DFT results

(Ga, Lu) co-doped layered hexagonal AlN with 16.7% Ga and 16.7% Lu on the cation sites, layers held flat, 0 GPa, Al₃₂Ga₈Lu₈N₄₈ quasirandom supercell, single configuration; HSE06 on r2SCAN+rVV10 geometries (remark: not checked against measurements); total energy relative to the wurtzite structure 239.2 meV per formula unit
bulk LaCl3 (space group P63/m), etch reaction LaCl3(s) + 2 SMe2(g) → LaCl3(SMe2)2(g); rev-vdW-DF2//r2SCAN+rVV10 (remark: only r2SCAN+rVV10 has a lab check's verdict); ΔE_overall per atom removed 1.30 eV
bare tetragonal SrTiO3(001), TiO2-ended, ordered monolayer of the alcohol C12H26O (R-OH → RO* + H*, R = dodecyl, H* on a surface anion), grafting density 3.3 molecules/nm², 1 per simulation cell; r2SCAN+rVV10 on rev-vdW-DF2 geometries (remark: not checked against measurements); per-molecule reaction energy ΔEr (from the uncoated surface and gaseous reactant, ΔEr < 0 favorable) -2.54 eV
Si transport along the symmetric Σ13 (431)[1̄11] tilt grain boundary in bcc W; r²SCAN (remark: this method missed its lab check); energy of the segregated solute minus that at its most stable site in bulk W -1.21 eV